Simulation summary

When a neutral native B interstitial (B_i) in tetragonal V5B2C (I4/mcm, tetragonal) (32 atoms per supercell) is calculated with DFT (r2SCAN), the average DOS within approximately ±0.4 eV of the Fermi level is 0.371 states/eV per atom.

When a K dopant on a Sr site (KSr) in tetragonal ordered Sr0.5Ca0.5Ag (P4/mmm, tetragonal) (substituted fraction x = 1/8) is calculated with DFT (PBEsol), the average DOS within approximately ±0.4 eV of the Fermi level is 0.656 states/eV per atom.

We ran DFT (r2SCAN) on a neutral Fe-on-Ni antisite in Fe9Pt2Ni (P4/mmm) (48-atom cell) and found that its average DOS within approximately ±0.4 eV of the Fermi level is 0.759 states/eV per atom, its degree of spin polarisation around EF is -66.68 %, its total spin magnetic moment of the cell is 110.2 Bohr magnetons and its highest spin moment of any atom is 3.003 Bohr magnetons.

We ran optB88-vdW on neutral antisite Ta on the Pd sublattice (TaPd) (site 4 of 4) in tetragonal Y2TaPd9 (P4/mmm, tetragonal) (24 atoms per supercell) and found that its average DOS within approximately ±0.4 eV of the Fermi level is 0.443 states/eV per atom.

When orthorhombic Ni5SnSe2 (Fmmm, orthorhombic) is calculated with r2SCAN-L, the average DOS within approximately ±0.4 eV of the Fermi level is 0.610 states/eV per atom.

We ran DFT (PBEsol) on a Zr dopant on a Mo site (ZrMo) (12-fold site) in tetragonal Mo3B2 (P4/mbm, tetragonal) (substituted fraction x = 1/18) and found that its average DOS within approximately ±0.4 eV of the Fermi level is 0.530 states/eV per atom.

We ran DFT (LDA) on a Ga dopant on a Zn site (GaZn) (12-fold site) in monoclinic Mg7YZn5 (C2, monoclinic) (substituted fraction x = 1/10) and found that its average DOS within approximately ±0.4 eV of the Fermi level is 0.318 states/eV per atom.

We ran GFN1-xTB (tight binding) on a P dopant on a Se site (PSe) (site 3 of 5) in triclinic Ti3Se5 (P-1, triclinic) (substituted fraction x = 1/20) and found that its average DOS within approximately ±0.4 eV of the Fermi level is 2.429 states/eV per atom.

When a neutral In vacancy (VIn) (site 3 of 3) in tetragonal CoIn6 (P4/mmm, tetragonal) (28 atoms per supercell) is calculated with BEEF-vdW, the average DOS within approximately ±0.4 eV of the Fermi level is 0.587 states/eV per atom.

When rhombohedral MgHf4Se8 (R-3m, rhombohedral) is calculated with WC, the average DOS within approximately ±0.4 eV of the Fermi level is 0.342 states/eV per atom.

When trigonal Ba2SrAg6 (P-31m, trigonal) is calculated with r2SCAN+D3(BJ)-ATM+SOC, the average DOS within approximately ±0.4 eV of the Fermi level is 0.392 states/eV per atom.

When Hf3VS4Se4 (Pm) is calculated with r2SCAN+D3(BJ), the average DOS within approximately ±0.4 eV of the Fermi level is 0.288 states/eV per atom and the degree of spin polarisation around EF is 68.46 %.

When a Ta dopant on an In site (TaIn) in damiaoite (PtIn2) (dopant: Ta, 12.5%) is calculated with hybrid DFT (HSE06) (remark: doubtful: the k-mesh, or the interpolation on it, may be too coarse), the average DOS within approximately ±0.4 eV of the Fermi level is 0.330 states/eV per atom.

When a Cu dopant on an Al site (CuAl) (site 5 of 7) in triclinic WAl4 (P1, triclinic) (substituted fraction x = 1/24) is calculated with AM05, the average DOS within approximately ±0.4 eV of the Fermi level is 0.342 states/eV per atom.

When Cl substituting for O (site 2 of 3) in WPO5 (C2/c) (1 in 20) is calculated with DFT (r2SCAN), the average DOS within approximately ±0.4 eV of the Fermi level is 0.421 states/eV per atom.

When neutral antisite Mo on the Si sublattice (MoSi) (next to 10 Mo) in monoclinic Mo10Si5P (C2, monoclinic) (32 atoms per supercell) is calculated with DFT (PBEsol), the average DOS within approximately ±0.4 eV of the Fermi level is 0.683 states/eV per atom.